formula  system  method  remark  result
diamond (carbon)  Mo substitutional (Mo_C), charge -1, spin 1/2, about D2d symmetry, nucleus: C with 4 C at 1.50 to 1.56 Å, 2.59 Å from the atom with the most spin, mean of 8 alike  PBEsol on HSE06 geometries  -  carbon-13 contact hyperfine coupling 10.6 MHz; dipolar part of the ¹³C hyperfine interaction, (A∥ − A_iso)/2 1.26 MHz; atomic spin population (Voronoi partitioning) 0.009 electrons
3C-silicon carbide  complex of Al at the Si position and a vacancy on the C sublattice (Al_Si–V_C), 3C polytype, charge 0, spin 1/2, about Cs symmetry, nucleus: C with 4 Si at 1.86 to 1.89 Å, 4.88 Å from the atom with the most spin, mean of 2 alike  r2SCAN on HSE06 geometries  in a test radical the isotropic part was over 25% off the all-electron value  carbon-13 contact hyperfine coupling 29.8 MHz; dipolar part of the ¹³C hyperfine interaction, (A∥ − A_iso)/2 3.46 MHz